rhombohedral Li6CoBr6Cl2 (No. 166) by r2SCAN+U => m_e* (DOS) 17 m_0, effective conduction band density of states (300 K) 1.7e+21 cm⁻³, ΔE to next CB (same spin) 0.44 eV, hole effective mass 1.8 m_0, hole density-of-states effective mass 2.7 m_0, N_V (300 K) 1.1e+20 cm⁻³
monoclinic Bi2NiScO6 (No. 7) by r2SCAN+U => m_e* (DOS) 11 m_0, effective conduction band density of states (300 K) 8.7e+20 cm⁻³, ΔE to next CB (same spin) 2.93 eV, hole effective mass 5.8 m_0, hole density-of-states effective mass 8.0 m_0, N_V (300 K) 5.6e+20 cm⁻³
monoclinic Ag3NbO4 (No. 15) by r2SCAN => m_e* (DOS) 2.5 m_0, effective conduction band density of states (300 K) 1e+20 cm⁻³, splitting between the lowest and second-lowest conduction bands 0.70 eV, hole effective mass 1.9 m_0, hole density-of-states effective mass 3.6 m_0, N_V (300 K) 1.7e+20 cm⁻³
monoclinic Cs2RbUSe4 (No. 10) by r2SCAN+rVV10 => m_e* (DOS) 10 m_0, effective conduction band density of states (300 K) 8.3e+20 cm⁻³, ΔE to next CB (same spin) 0.00 eV, hole effective mass 1.1 m_0, hole density-of-states effective mass 1.1 m_0, N_V (300 K) 2.8e+19 cm⁻³
monoclinic ZrNF (zirconium nitride fluoride) (No. 14) by r2SCAN => m_e* (DOS) 1.9 m_0, effective conduction band density of states (300 K) 6.8e+19 cm⁻³, splitting between the lowest and second-lowest conduction bands 0.18 eV, hole effective mass 1.0 m_0, hole density-of-states effective mass 6.2 m_0, N_V (300 K) 3.8e+20 cm⁻³
monoclinic Ag2Hg3US6 (No. 12) by r2SCAN+rVV10 => m_e* (DOS) 23 m_0, effective conduction band density of states (300 K) 2.8e+21 cm⁻³, splitting between the lowest and second-lowest conduction bands 0.00 eV, hole effective mass 1.2 m_0, hole density-of-states effective mass 2.9 m_0, N_V (300 K) 1.2e+20 cm⁻³
triclinic C14H14N4O6 (No. 2) by r2SCAN+rVV10 => m_e* (DOS) 2.9 m_0, effective conduction band density of states (300 K) 1.2e+20 cm⁻³, splitting between the lowest and second-lowest conduction bands 0.61 eV, hole effective mass 21 m_0, hole density-of-states effective mass 15 m_0, N_V (300 K) 1.4e+21 cm⁻³
monoclinic NaSnO(AsO4) (No. 15) by r2SCAN => m_e* (DOS) 0.38 m_0, effective conduction band density of states (300 K) 5.9e+18 cm⁻³, splitting between the lowest and second-lowest conduction bands 2.29 eV, hole effective mass 5.1 m_0, hole density-of-states effective mass 11 m_0, N_V (300 K) 8.6e+20 cm⁻³